Calculated properties

We ran DFT (PBEsol) on hexagonal TaW₂N₃ (space group #187) (uniaxial strain ε = -1% along [0001]) and found that its volume is 10.2 Å³ per atom. When orthorhombic CsGaOS (space group #25) (fixed CsGaOSe cell) is calculated with DFT (PBE), the density of states within about 0.2 eV of the Fermi level is 0.086 states/eV per atom. We ran PBE+D3(BJ) on orthorhombic NbW₂MoSe₈ (space group #25) (uniaxial strain ε = -2.4% along [001]) and found that its energy relative to the unstrained cell is 6.714 meV/atom and its uniaxial stress, positive in tension is -4.476 GPa. When Zr7C3N4 (space group C2/m) is calculated with MACE-MPA-0 (machine-learned potential), the shear modulus (Hill average) is 174.8 GPa and the Young's modulus (Hill average) is 426.4 GPa.